Nb2Ga3 (space group P4/m) was studied in r²SCAN, where its interband ε2 (3 eV) equals 16 and its interband ε2 (5 eV) equals 13.
Au2YGe2 (space group I4/mmm, no. 139) was studied in r²SCAN, where its interband ε2 (0.5 eV) equals 28, its interband ε2 (0.75 eV) equals 30, its interband ε2 (1 eV) equals 36, its interband ε2 (1.25 eV) equals 27, its interband ε2 (1.5 eV) equals 20 and its interband ε2 (2 eV) equals 17.
Ta2ZnC (space group P63/mmc) was studied in r²SCAN, where its interband ε2 (3 eV) equals 13 and its interband ε2 (5 eV) equals 8.0.
Within r²SCAN, Hf5Zr3 (space group Pmm2) is found to have an interband ε2 (0.5 eV) of 21, an interband ε2 (0.75 eV) of 42, an interband ε2 (1 eV) of 45, an interband ε2 (1.25 eV) of 31, an interband ε2 (1.5 eV) of 29 and an interband ε2 (2 eV) of 30.
Within r2SCAN+rVV10, BiZrCa (space group I4/mmm, no. 139) is found to have an interband ε2 (3 eV) of 11 and an interband ε2 (5 eV) of 10.
Within r²SCAN, AgLa2Si (space group Amm2, no. 38) is found to have an interband ε2 (3 eV) of 8.8 and an interband ε2 (5 eV) of 8.2.
La3Rh2Ga3 (space group C2/m) was studied in r²SCAN, where its interband ε2 (3 eV) equals 13 and its interband ε2 (5 eV) equals 8.0.
PtLa2As (space group Cmcm, no. 63) was studied in r2SCAN+rVV10, where its interband ε2 (0.5 eV) equals 12, its interband ε2 (0.75 eV) equals 8.3, its interband ε2 (1 eV) equals 6.8, its interband ε2 (1.25 eV) equals 6.2, its interband ε2 (1.5 eV) equals 8.8 and its interband ε2 (2 eV) equals 15.
Within r²SCAN, PdRuYSi2 (space group I-4m2, no. 119) is found to have an interband ε2 (0.5 eV) of 43, an interband ε2 (0.75 eV) of 36, an interband ε2 (1 eV) of 34, an interband ε2 (1.25 eV) of 26, an interband ε2 (1.5 eV) of 24 and an interband ε2 (2 eV) of 19.
Mg2Sc6CS (space group Fm-3m, no. 225) was studied in r²SCAN, where its interband ε2 (0.5 eV) equals 33, its interband ε2 (0.75 eV) equals 24, its interband ε2 (1 eV) equals 18, its interband ε2 (1.25 eV) equals 16, its interband ε2 (1.5 eV) equals 13 and its interband ε2 (2 eV) equals 20.
Rh3PtGa2 (space group P2/m) was studied in r²SCAN, where its interband ε2 (3 eV) equals 13 and its interband ε2 (5 eV) equals 7.1.
La6GeSb2Se3 (space group C2/m, no. 12) was studied in r2SCAN+rVV10, where its interband ε2 (0.5 eV) equals 3.8, its interband ε2 (0.75 eV) equals 1.5, its interband ε2 (1 eV) equals 1.5, its interband ε2 (1.25 eV) equals 3.7, its interband ε2 (1.5 eV) equals 5.5 and its interband ε2 (2 eV) equals 6.0.
Within r²SCAN, NiFe4 (space group Fmmm, no. 69) is found to have an interband ε2 (3 eV) of 15 and an interband ε2 (5 eV) of 6.3.
Mn2PrBaO6 (space group P4/mmm, no. 123) was studied in r2SCAN+U, where its interband ε2 (0.5 eV) equals 2.8, its interband ε2 (0.75 eV) equals 2.8, its interband ε2 (1 eV) equals 2.9, its interband ε2 (1.25 eV) equals 2.8, its interband ε2 (1.5 eV) equals 3.0 and its interband ε2 (2 eV) equals 3.4.
InPtScLi (space group F-43m, no. 216) was studied in r²SCAN, where its interband ε2 (0.5 eV) equals 19, its interband ε2 (0.75 eV) equals 5.7, its interband ε2 (1 eV) equals 3.1, its interband ε2 (1.25 eV) equals 2.2, its interband ε2 (1.5 eV) equals 1.1 and its interband ε2 (2 eV) equals 9.3.
SnAu2Ag9 (space group P4/mmm, no. 123) was studied in r²SCAN, where its interband ε2 (3 eV) equals 3.4 and its interband ε2 (5 eV) equals 4.0.
Within r²SCAN, Y3Pt2Ag (space group Cmmm) is found to have an interband ε2 (0.5 eV) of 50, an interband ε2 (0.75 eV) of 28, an interband ε2 (1 eV) of 16, an interband ε2 (1.25 eV) of 12, an interband ε2 (1.5 eV) of 8.5 and an interband ε2 (2 eV) of 8.5.
Mg3Al4Ge2 (space group P-62m) was studied in r²SCAN, where its interband ε2 (3 eV) equals 22 and its interband ε2 (5 eV) equals 4.0.
InTi3O (space group Pm-3m, no. 221) was studied in r²SCAN, where its interband ε2 (0.5 eV) equals 32, its interband ε2 (0.75 eV) equals 23, its interband ε2 (1 eV) equals 20, its interband ε2 (1.25 eV) equals 21, its interband ε2 (1.5 eV) equals 20 and its interband ε2 (2 eV) equals 24.
Within r²SCAN, La4Au9Al13 (space group P-6m2) is found to have an interband ε2 (3 eV) of 14 and an interband ε2 (5 eV) of 7.0.
Within r²SCAN, PtIrNi (space group P4/nmm, no. 129) is found to have an interband ε2 (3 eV) of 13 and an interband ε2 (5 eV) of 5.3.
Within r²SCAN, PtRuCa2N (space group P4/mmm, no. 123) is found to have an interband ε2 (3 eV) of 5.7 and an interband ε2 (5 eV) of 4.4.
SnAgMg (space group I4/mmm, no. 139) was studied in r²SCAN, where its interband ε2 (3 eV) equals 4.2 and its interband ε2 (5 eV) equals 3.2.
Within r²SCAN, Ga4CuIr3 (space group I4/mmm, no. 139) is found to have an interband ε2 (3 eV) of 14 and an interband ε2 (5 eV) of 7.7.